Calculated properties

a Si vacancy near the interface of coherently strained Si₀.₅Ge₀.₅ on a Si(001) substrate (2.1 Å into Si₀.₅Ge₀.₅ from interface no. 1, site having 2 Ge and 2 Si atoms as bonding partners) was studied in r²SCAN (remark: one site in one model; shallow levels aren't counted; a nearby site is lower; a lower state of another sort isn't counted), where its equilibrium trap charge state with the Fermi level at E_v of Si₀.₅Ge₀.₅ equals 0.00 e and its q(E_F = E_CBM), Si₀.₅Ge₀.₅ equals -2 e.